Computed values

r2SCAN molecular dynamics predicts that one impact of a neutral 50 eV Ar atom on α-quartz SiO2(0001) with 9.7 geminal silanols per nm² after substituting Cl for 6.3 OH per nm² (θi = 0°, b = 1.52 Å from Cl at +0.7 Å and 1.33 Å from O at −2.2 Å relative to the top, T_slab = 0 K) (remark: not checked against measurements; one trajectory, not a mean) has a relaxed vertical depth of the Ar left in or on the host, below its highest atom, negative above of 5.5 Å, a distance from the Ar that stays to the nearest O atom (after relaxing) of 2.45 Å and a number of the slab's bonds left broken between the atoms that remain, after relaxing of 0.00.